{"formula": "monoclinic HBO2", "sg": "Cc, No. 9", "xc": "r2SCAN+rVV10", "theoretical Eg [eV]": 7.71}
{"formula": "Ca4TiO5", "sg": "C2/m", "xc": "r2SCAN+U", "maximum atomic magnetic moment μ_max [μB]": 0.64, "magnetization [T]": 0.00, "E(lowest non-FM order) − E(FM) [meV per magnetic atom]": -53}
{"formula": "orthorhombic Sr2RuO5", "sg": "Pnma, No. 62", "xc": "HSE06", "theoretical Eg [eV]": 1.54}
{"formula": "NaCuO2", "sg": "R-3m", "xc": "r2SCAN+U", "net magnetisation per magnetic atom with non-collinear spins allowed [μB]": 0.00}